With DFT (PBEsol), we obtain for Sr2CdH6 (space group P-3m1) an elastic Debye temperature of 406.1 K.

Calculations on Sn4Ge2S3Te3 (space group P2/m) with vdW-DF2 yield an energy of formation of -0.29 eV per atom.

With DFT-LDA, we obtain for TiMnCl6 (space group R-3) ([11-20], [0001] shear strain component = +3.38%) (remark: doubtful: the k-points may have missed a band edge, or a crossing of bands) a calculated band gap of 0.89 eV.

Calculations on Au2InSb (space group P-1) with r2SCAN meta-GGA yield a density of states within about 0.4 eV of the Fermi level of 0.390 states/eV per atom and an energy relative to the Pm order of 0.392 meV/atom.

Calculations on Ge2Bi2Te5 (space group P1) (P1 order with 44% unlike pairs) with LAK (remark: doubtful: it includes the strain energy of another functional's geometry) yield an energy relative to the Cm order of 4.198 meV/atom.

With HSEsol, we obtain for AlMo5 (space group Cmmm) (-0.75% biaxial strain in the (010) plane) a calculated band gap of 0.00 eV.

Calculations on InAlPBi (space group P3m1) with DFT (PBEsol) yield a density of states within about 0.2 eV of the Fermi level of 0.281 states/eV per atom and a mean Fermi velocity of 3.661 10⁵ m/s.

With DFT (PBEsol), we obtain for Al3Co4Ti (space group I4/mmm) (under 9 GPa) a volume of 11.1 Å³ per atom.